Simulation summary

compound	space group	theory	result
monoclinic PbSe3TeZn3	Pm, monoclinic	r2SCAN+SOC	computed band gap 1.2 eV
Pd2InAl	P4/mmm	HSE06	lowest optical phonon at the zone centre (negative if imaginary) 84.95 cm⁻¹
tetragonal AlEuSr2	P4mm, tetragonal	SevenNet-0 (machine-learned potential)	energy of formation 0.0 eV per atom
triclinic S4Te2W3	P1, triclinic	HSE06	mean electron mass 0.65 electron masses